Computed values

HISS run on a regular Si-Si bond with added N near the interface of SiO2 on Si0.5Ge0.5(001) strained to Si, 1.6 Å into the Si0.5Ge0.5 from interface 1 (remark: one site in one model; shallow levels aren't counted; the defect moves or rebonds away from this site; its rebonding leaves an atom further out short of a bond) finished: charge state with minimum formation energy at the Si₀.₅Ge₀.₅ VBM = 1 e, most stable defect charge when the Fermi energy is at the bottom of the Si₀.₅Ge₀.₅ conduction band = -1 e
TASK run on Si dangling bond (backed by one Ge, one O and one Si) with Sb in place of the Si near the interface of HfO2/SiO2 on Si0.5Ge0.5(001) strained to Si, Si₀.₅Ge₀.₅ side, 0.6 Å from interface 1, i.e. the upper (001) face of Si₀.₅Ge₀.₅ meeting SiO₂ (remark: one site in one model; shallow levels aren't counted) finished: charge state with minimum formation energy at the Si₀.₅Ge₀.₅ VBM = 0.00 e, most stable defect charge when the Fermi energy is at the bottom of the Si₀.₅Ge₀.₅ conduction band = -1 e